Simulation summary

Compound  Space group  Theory  Remark  Calculated smallest direct gap [eV]
InGaS2  R3m, rhombohedral  PBE0  -  2.603
GaBAs2  P3m1  PBEsol+D3  doubtful: the gap is so narrow that the bands may be crossed or inverted  0.189